First-principles data

Calculations on hexagonal tantalum(III) nitride (P-62m, no. 189) (ε-phase structure, in shear on (11-20) along [0001], other stresses relaxed) with r2SCAN yield a separation of the tantalum–nitrogen neighbours most extended by the load when sheared to 17.5% strain of 2.477 Å, a separation of the tantalum–nitrogen neighbours most extended by the load when sheared to 19.2% strain of 2.543 Å and a separation of the tantalum–nitrogen neighbours most extended by the load when sheared to 21% strain of 2.614 Å.